DFT results

| Crystal | Symmetry | Theory | εs | experimental value |
|---|---|---|---|---|
| ZnO (zinc oxide) | P6₃mc, No. 186 | DFT (r2SCAN) | 9.2 | ZnO (wurtzite, P63mc): static permittivity = 9 |
| Bi₂ErO₄Cl | P4/mmm, No. 123 | DFT (r2SCAN) | 23.3 | - |
| Sn₂CaO₄ | Imma, No. 74 | DFT (r2SCAN) | 14.6 | - |
| SrGeIrO₆ | P3̄1c, No. 163 | r²SCAN and HSE06 | 13.8 | - |
| WN₂ (tungsten dinitride) | P6₄22, No. 181 | DFT (r2SCAN) | 21.8 | - |
| CoSr₂PN | P2₁/m, No. 11 | r²SCAN and HSE06 | 17.0 | - |
| RhAuF₆ | R3̄, No. 148 | r²SCAN and HSE06 | 10.9 | - |
| TiYSi₂O₇ | C2, No. 5 | r²SCAN+U and HSE06 | 9.7 | - |
| SnAg₂SiTe₄ | Fmm2, No. 42 | r²SCAN and r²SCAN+rVV10 | 18.3 | - |
| Ga₅CuTe₈ | C2, No. 5 | r²SCAN and r²SCAN+rVV10 | 13.1 | - |
| NdLiGeO₄ | Pbcn, No. 60 | DFT (r2SCAN) | 13.5 | - |
| FeCaOSe | Cmc2₁, No. 36 | r²SCAN and HSE06 | 10.0 | - |
| Ba3Sr3Sb4As2 | P-62m | r²SCAN and r²SCAN+rVV10 | 13.8 | - |
| Ag2MgTiS4 | I-4 | DFT (r2SCAN) | 9.7 | - |
| Mg3BN3 | P63/m | DFT (r2SCAN) | 12.0 | - |
| In2Se3 | I41md | r²SCAN and r²SCAN+rVV10 | 8.2 | In2Se3 (phase not stated): static permittivity = 16.68 |
| Sr3P3N7 | P2/c | DFT (r2SCAN) | 12.6 | - |
| AgTmP₂Se₆ | P3̄1c, No. 163 | r²SCAN and r²SCAN+rVV10 | 11.2 | - |
| NaHf2(AsO4)3 | R-3c | DFT (r2SCAN) | 9.1 | - |
| WZn₂CaN₄ | Pmn2₁, No. 31 | DFT (r2SCAN) | 12.4 | - |
| La2CoPtO6 | P21/c | r²SCAN+U and HSE06 | 18.6 | - |
| Ba3In2P4 | Pnnm | r²SCAN and r²SCAN+rVV10 | 15.7 | - |
| LiDyS2 | R-3m | DFT (r2SCAN) | 18.8 | - |
| TaHfScO₆ | P4₂nm, No. 102 | DFT (r2SCAN) | 30.8 | - |